compound, symmetry, functional, sizes of the largest moments within atomic spheres (Cu) [μB]
Sr₂CuO₂IBr, I4mm, HSE06, 0.67